DFT results

Formula & Case & Theory & Remark & Standard-state Gibbs free energy change (25 °C) [kJ/mol] \\
\hline
aqueous conversion of [Co(H2P2O7)(H2O)4] (octahedral, quartet, ligand bound by 2 phosphoryl O, protonated at phosphoryl O ×2) to [Co(H2P2O7)(H2O)5] (octahedral, quartet, ligand bound by 1 phosphoryl O, protonated at phosphoryl O ×2) & balanced by liquid water; ligand, in any protonation state: pyrophosphate & PBE0-D3(BJ)/SMD//B3LYP-D4 with no outer waters & not checked against measurements & 8.2 \\